[LAK] InGa2Al3P6 in P-4m2: volume = 21.7 Å³/atom
[r2SCAN] Mg3ZnO4 in P3m1, -0.75% biaxial strain in the (0001) plane: volume = 11.7 Å³/atom